The reaction N-H* + ZnEt2 → N-ZnEt* + C2H6 (first ligand exchange) on aminated monoclinic HfO2(001), with 3.8 bridging NH2 and 3.8 bridging OH per nm² (simulation cell of area 1.06 nm²) was studied in r2SCAN+rVV10, where its position of the slab's highest filled level on the vacuum scale following the reaction and release of any volatile product equals -5.96 eV, its post-reaction slab LUMO (vs. vacuum, any volatile product removed) equals -2.06 eV and its change in outward dipole moment per cell from the pre-reaction to the post-reaction surface (any gaseous product removed) equals -0.15 e Å. Within DFT (PBEsol), H interface diffusion at the Cu(111) ∥ Ru(0001) CSL interface (coincidence lattice with 13:12 surface cells, θ = 16.1°, ε(Ru) = -2.7%, -2.7%) (remark: the same calculation in r2SCAN missed its lab check; an idealized interface) is found to have a H_i migration barrier, [-101] direction of 0.39 eV and a H_i migration barrier, [1-21] direction of 0.39 eV. An In atom (bonded to 6 O at 2.10 to 2.37 Å) in a-In–Ga–Zn–O with cation ratio In:Ga:Zn = 1:1:4 (sample 6, generated by quenching, no defect introduced) was studied in r2SCAN with semicore states (remark: such values missed their lab check, which had only other elements; a learned potential made the glass), where its C_Q(¹¹⁵In) equals 186 MHz. Within HSE06-D3(BJ)//r2SCAN+rVV10, the etch step (*Si)2(*SiH)Si• + COF2(g) → (*Si)2(*SiH)SiF + COF(g) (the dangling bond taking F from COF2) on (2×1) Si(100) with one hydrogen atom chemisorbed on each atom of the surface dimers (in-plane cell area of 1.18 nm²) (remark: its k-points omit Γ, so the gap may be too wide) is found to have an E_LUMO of the reacted slab (E_vac = 0, any gas product removed) of -3.61 eV. Within HSE06 hybrid DFT, a Ga vacancy near the interface of pseudomorphic Al0.5Ga0.5N on GaN(0001) (1.6 Å into the GaN from interface 2, the N face, (000-1), of GaN against Al0.5Ga0.5N, at a site bonded to 4 N) (remark: one site in one model; the defect moves or rebonds away from this site; not converged with the cell's size; this method missed its lab check) is found to have a vertical charge transition level above the GaN VBM (charge +4 → +3) of 0.74 eV, an E_relax after vertical transition (+4 → +3) of 0.70 eV, a vertical charge transition level above the GaN VBM (charge +3 → +4) of -0.67 eV, an E_relax after vertical transition (+3 → +4) of 0.70 eV and a mass-weighted atomic displacement on charge capture or emission, ΔQ (+4/+3) of 1.8 amu^½ Å. Within PBEsol on HSE06 geometries, a nearest-neighbor Al_{Zr}–Hᵢ pair in baddeleyite (ZrO₂) (charge +1, spin 1/2, about C1 symmetry, nucleus: O with 1 Al at 1.98 Å and 3 Zr at 2.22 to 2.70 Å, 2.47 Å from the atom with the most spin) (remark: a lower, rearranged state exists; the sign means little, as η is near 1) is found to have an oxygen-17 quadrupole coupling constant (QCC) of -2.20 MHz. a near-interface Si dangling-bond defect backed by one Si and two O in SiO₂ on Si(111) (1.4 Å into the amorphous SiO2 from interface 1, total charge 0, reaction: Si• + HCl → Si-Cl + H) was studied in RPBE (remark: one path at one site in one model; the released atom ends up bonded, not free; more than one step, with one saddle converged; not checked against measurements), where its transition-state energy relative to the isolated neutral dangling bond and gas-phase HCl equals 1.18 eV. atomic I on Si-terminated tetragonal MoSi₂(112) with 1.8 C₆H₆ per nm² preadsorbed (A = 1.65 nm²) was studied in r2SCAN+rVV10//rev-vdW-DF2 (remark: the same calculation in rev-vdW-DF2 missed its lab check on clean surfaces; an adsorbed state may be short-lived; the clean surface's cell may differ in width), where its ΔΔE_ads vs. clean surface (positive = weaker binding) equals 0.17 eV. The etch step (*N)2(*NH)SiF + Cl(g) → (*N)2SiClF + *NH• (Cl• breaking the Si-N back bond (to *NH), from the Si side) on β-Si₃N₄(0001) at a coverage of 6.0 F nm⁻² plus 6.0 NH nm⁻² (cell area 1.50 nm²) was studied in HSE06-D3(BJ)//r2SCAN+rVV10 with a CCSD(T) cluster correction (remark: not checked against measurements; other bonds change too; without the halogen atom's spin-orbit coupling), where its reaction energy relative to the separated reactants equals 4.00 eV. Within RPBE, a single adsorbed silver atom on (111)-oriented rhodium strained 1.5% in biaxial tension (remark: the same calculation in r2SCAN+rVV10 missed its lab check on metal adatoms) is found to have an adsorption energy referenced to the isolated gas-phase atom (negative if bound) of -1.979 eV. Within r2SCAN meta-GGA, Pt diffusion via vacancies in IrSi in Pnma, orthorhombic (Ir-substitutional, in a pair with V_Ir, axes chosen so that c > a > b, rich limits at Δμi = 0 or zero vacancy formation energy, whichever is reached first, without other compounds) (remark: this method missed its lab check; an upper bound; diffusion in real samples may be far faster) is found to have an activation energy of diffusion with equilibrium vacancies, Ir-rich of 4.88 eV and an activation energy of diffusion with equilibrium vacancies, Si-rich of 3.42 eV. Within r2SCAN meta-GGA, an O atom (neighbours Ga at 1.78 Å (which has 3 O), Ga at 1.88 Å (5 O), Ga at 2.01 Å (5 O); 2.45 Å from the defect) at an O vacancy holding one H (charge +1; as H on metal; the missing O was bonded to 2 Ga; nearest metals Ga at 1.8 Å, Ga at 2.0 Å, Ga at 2.7 Å, In at 3.3 Å and In at 3.6 Å) in amorphous In-Ga oxide (In:Ga = 1:2) (remark: such values missed their lab check; a learned potential made the glass) is found to have a ¹⁷O NMR quadrupolar coupling parameter C_Q of 4.21 MHz and a quadrupole asymmetry parameter η of 0.62. A Ga atom (bonded to 4 O; 3.36 Å from the defect) at an O vacancy holding one H (charge +1; as H on metal; the missing O was bonded to 2 Ga and 1 Zn; nearest metals Ga at 1.8 Å, Zn at 2.1 Å, Ga at 2.8 Å, Zn at 2.9 Å and Ga at 3.2 Å) in amorphous Ga-Zn oxide (Ga:Zn = 1:1) was studied in HSE06 on r2SCAN geometries (remark: such values missed their lab check; a learned potential made the glass), where its ⁷¹Ga quadrupole coupling C_Q (eQV_zz/h) equals -18.6 MHz. The Cu_Mo–S_Mo defect pair in Mo in Im-3m, cubic (supercell size: 108 sites) was studied in PBEsol on rescaled r2SCAN geometries (remark: the same calculation in r2SCAN missed its lab check on indium's pairs in Cu and Ag), where its maximum binding energy among the configurations examined (attraction positive) equals 0.278 eV. the wet-etch step in which OH⁻(aq) breaks the Si-Si bond of SiF₃-Si(SiH₃)(GeH₃)₂ (cluster model of SiGe) (3 extra explicit H2O, [etchant] = 1 M, associative pathway) was studied in ωB97M-V/SMD//B3LYP-D4 (remark: this method missed its lab check), where its ΔEel (separated reactants → INT1 adduct) equals -152.1 kJ mol⁻¹, its electronic energy of TS2 (Si–Si bond cleavage) relative to separated reactants equals -102.4 kJ mol⁻¹, its electronic energy of IM2 (bond cleaved, new group attached to the centre) with respect to the isolated reactants equals -114.4 kJ mol⁻¹, its electronic energy change from the separated reactants to transition state 3 (hydrogen transfer) equals -104.3 kJ mol⁻¹, its ΔE_elec of I3 relative to the reactant asymptote, bond broken and new group on the central atom equals -100.2 kJ mol⁻¹ and its electronic energy of the fourth transition state (hydrogen transfer) relative to the isolated reactants equals -89.7 kJ mol⁻¹. Within r2SCAN+rVV10, HF-treated TiO₂ anatase (001) (bare before treatment, 0.8 HF/nm² adsorbed) (cell area 1.28 nm²) (remark: a rebuilt layer, which a real surface needn't reach; the starting surface has a lower form) is found to have an avg. Bader partial charge prior to modification, surface Ti binding 1 added F of 2.29 e, a mean atoms-in-molecules (AIM) Bader charge after the modification for surface Ti having 1 added F in its coordination shell of 2.29 e, an average backbond length to O before the modification for surface Ti bound to 1 of the added F (intact backbonds only) of 1.945 Å and a mean Ti–O back-bond length after modification, intact back bonds of surface Ti bonded to 1 added F of 1.866 Å. Within r2SCAN meta-GGA, interstitial H in amorphous In2O3 (in cells of 150 atoms) (+1 charge state, OH with O bonded to In×3 (2.18/2.31/2.35 Å), d(H···O) = 2.03 Å to the next O) (remark: a learned potential made the glass; this method's wavenumbers just missed their lab check) is found to have a harmonic O-H stretching frequency of 3506 cm-1, a d_O-H of 0.978 Å and a net Bader charge of H of 0.59 e. The reaction Al* + 3 F* + 2 H(Me2amd)(g) → Al vacancy + AlF(Me2amd)2(g) + 2 HF(g) (Me2amd = N,N'-dimethylacetamidinate) at a top Al atom (originally bonded to 6 F) on α-AlF₃(01-12), six-coordinated site (cell area 1.92 nm²) was studied in r2SCAN+rVV10 (remark: this method missed its lab check on which materials etch), where its ΔE_rxn per atom removed (overall reaction) equals 5.96 eV. an MFM capacitor at V = 0 (film: Pca21 Hf₀.₅Zr₀.₅O₂ (001), both electrodes: TiN (111) with N termination) (8-cation-plane film, ordered alloy, TiN (rock salt) strained in-plane to the film, abrupt interfaces, single domain, P referenced to cubic fluorite, plane 1 at the interface P points away from) was studied in r2SCAN+rVV10 (remark: not checked against measurements; an electrode reconstructed), where its average Bader charge of the cations in cation plane 7 equals 2.67 e and its average Bader charge of the cations in cation plane 8 equals 2.60 e. Within r2SCAN meta-GGA, a Bᵢ center in ordered Mg₀.₂₅Zn₀.₇₅Se in P-43m, cubic (chemically ordered alloy) (remark: the spin is unsure; a lower state may be missing) is found to have a number of unpaired electrons (q = +3) of 0.0, a number of unpaired electrons (q = +1) of 0.0, a number of unpaired electrons (q = 0) of 1, a number of unpaired electrons (q = -1) of 0.0 and a local magnetic moment on the B atom in charge state 0, within its PAW sphere of 0.20 Bohr magnetons. Within LAK on r2SCAN geometries, a Ga atom (with a share of the trapped electrons; neighbours O at 1.87, 1.89 and 1.89 Å; nearest metal Ga at 2.41 Å; 3.21 Å from the defect) at interstitial H (charge -1; as a hydroxyl; nearest metals Ga at 2.4 Å, Ga at 2.6 Å, Ga at 2.6 Å, Ga at 2.7 Å and Ga at 2.8 Å) in a-Ga₂O₃ (remark: such values missed their lab check; a learned potential made the glass; metals trap two of the electrons; includes a lasting rearrangement of the glass) is found to have a ⁷¹Ga quadrupole coupling C_Q (eQV_zz/h) of -24.0 MHz and a quadrupole asymmetry parameter η of 0.52. Within binary-encounter-Bethe (BEB) theory on Hartree-Fock orbitals with an ωB97M-V threshold, gaseous Ni(CO)2(CNMe) (name: dicarbonyl(methyl isocyanide)nickel) (remark: not checked against measurements; its ionization threshold is unsure) is found to have an electron-impact total ionization cross section (TICS) at 8 eV of 0.0685 Å², an electron-impact total ionization cross section (TICS) at 10 eV of 0.360 Å² and an electron-impact total ionization cross section (TICS) at 12 eV of 0.718 Å². aqueous silicon–hydrogen bond oxidation in the SiH(SiH₃)₂–H cluster model of Si with H₂O₂ as the oxidizer (1 further explicit water, etchant at 1 mol/L, an alternative to the lowest path found, one-step oxidation) was studied in DLPNO-CCSD(T)/CBS//B3LYP-D4 plus ωB97M-V/SMD solvation (remark: this method missed its lab check), where its maximum Gibbs energy rise from the reactants or any minimum to a later transition state at 25 °C equals 164.8 kJ mol⁻¹. Within PBEsol ΔSCF on r2SCAN+rVV10 geometries, an N atom (bonded to 2 H and C, and to Ru of the surface; donating an H bond to O) of intact adsorbed (3-aminopropyl)triethoxysilane on Ru(0001) with 1 ML of H in fcc sites (areal coverage of 0.63 per square nanometer) (remark: its lab check passed, but had no case like this; at best metastable, as a reacted form is lower) is found to have a N 1s core-level binding energy relative to EF (calibrated against one experimental peak) of 399.17 eV.